Calculated properties

Within DD-PBE0 on HSE06 geometries, a Ga–S defect pair (Ga_As–S_As) in GaAs (charge +1, spin 1, about Cs symmetry, nucleus: As with 4 Ga at 2.45 to 2.47 Å, 4.01 Å from the atom with the most spin, mean of 2 alike) (remark: the ground state is unsure; the isotropic part lacks core polarization) is found to have an isotropic ⁷⁵As hyperfine coupling a of 12.5 MHz and an axial ⁷⁵As hyperfine coupling b (A∥ = a + 2b) of 11.5 MHz.